According to HSE06 on r²SCAN geometries, a Zn atom (bonded to 4 O; to 3 O without the defect; 2.62 Å from the defect) at interstitial H (charge +1; as a hydroxyl; nearest metals Zn at 2.3 Å, Zn at 2.6 Å, Zn at 2.6 Å, Zn at 2.7 Å and Ga at 2.8 Å) in glassy InGaZnO4 (remark: such values missed their lab check; a learned potential made the glass) has a ⁶⁷Zn C_Q of -30.2 MHz.